SrTlLiO₃ (P2₁/m) by r²SCAN -> band gap E_g neglecting spin-orbit coupling (r2SCAN) 1.69 eV
AuCu₂PS₄ (I-42m) by r²SCAN shifted to the HSE06 gap -> refractive index at 589 nm (E ⊥ c) 3.44, refractive index for 589 nm light polarised parallel to the c-axis 3.30
In₃Zn₄AgLa₂ (P-4m2) by r²SCAN -> Zn 3d orbital occupancy per atom 10, normalized first moment of the occupied Zn 3d projected density of states about E_F -7.43 eV, In 5s orbital occupancy per atom 1.4, normalized first moment of the occupied In 5s projected density of states about E_F -5.85 eV, In 5p orbital occupancy per atom 2.9, normalized first moment of the occupied In 5p projected density of states about E_F -2.30 eV
Rb₂Fr₂OAt₂ (I4/mmm) by r²SCAN+rVV10 -> average QTAIM charge of Fr 0.76 e, average QTAIM charge of Rb 0.78 e, average QTAIM charge of O -1.50 e, average QTAIM charge of At -0.79 e
BaBiO₅As (C2/m) by r²SCAN -> calculated direct band gap 3.65 eV, calculated electronic band gap E_g with SOC included 3.27 eV
Zr₃MgN₄ (I4/mmm) by r²SCAN (remark: metallic, and in good metals electrons carry most of the heat) -> electronic heat conductivity λ_e at 300 K by the Wiedemann–Franz–Lorenz law 34 W/(m·K), B/G ratio 1.39, longitudinal acoustic velocity 8.65 km/s, transverse speed of sound 5.25 km/s, v_m 5.80 km/s, Debye temp. 761 K, minimum lattice thermal conductivity κ_min 2.1 W/(m·K)
Cu₄ScP₂ (R-3m) by r²SCAN -> plasma frequency ω_p 4.07 eV, r.m.s. Fermi speed 6.86 ×10⁵ m/s, ρ_0λ product 21.1 ×10⁻¹⁶ Ω m², lowest Drude plasma frequency 3.76 eV, ω_p,max 4.62 eV, ρλ along the most favorable axis 16.8 ×10⁻¹⁶ Ω m²
Sr₆ON₂F₃ (C2/m) by r²SCAN -> magnitude of e²qQ/h at the N site 0.339 MHz, highest N NQR frequency 0.317 MHz
Mn2Fe3V(PO4)6 (R3) by r²SCAN+U -> VB effective density of states at 300 K 5.1e+20 cm⁻³, spacing between the uppermost valence band and the next one of like spin 0.00 eV, energy distance to the opposite-spin VBM 0.38 eV
ZnTlCsBr₄ (P2₁/m) by HSE06 -> calculated band gap 4.45 eV
Sc2ZrCu4Ge4 (Immm) by r²SCAN -> average QTAIM charge of Sc 1.56 e, average QTAIM charge of Zr 1.55 e, average QTAIM charge of Cu -0.25 e, average QTAIM charge of Ge -0.91 e
Cr₂PdAg₂S₆ (C2/m) by r²SCAN -> spacing between the uppermost valence band and the next one of like spin 0.03 eV
MgCuIn2 (Cmcm) by r²SCAN -> unscreened Drude plasma energy 6.36 eV, minimum unscreened plasma energy over polarizations 5.39 eV, lowest plasmon energy 11.94 eV, Q_LSP (−ε′/ε″) at 633 nm 0.50, opaque-surface solar absorptance α_sol 26 %, T_vis of a 10 nm film 12 %
Au₂RuLa₃ (Cmmm) by r²SCAN -> Au 5d orbital occupancy per atom 9.6, normalized first moment of the occupied Au 5d projected density of states about E_F -4.97 eV
InAu₄Ti (Pmmm) by r²SCAN -> formation enthalpy -0.28 eV/atom
Ag₂RbCs₃Sb₂ (Pm) by r²SCAN+rVV10 -> Sb 5s orbital occupancy per atom 1.7, Sb 5s-band center vs. VBM (occupied states) -8.03 eV, Sb 5p orbital occupancy per atom 4.5, Sb 5p-band center vs. VBM (occupied states) -0.86 eV